First-principles data

tetragonal CaMgHgF<sub>6</sub> (space group P4<sub>2</sub>nm, #102)
functional: r2SCAN
E_above_hull: 61 meV per atom
E<sub>coh</sub> per atom: 4.23 eV per atom
density: 4.89 g cm⁻³
formation enthalpy with spin-orbit coupling: -3.163 eV per atom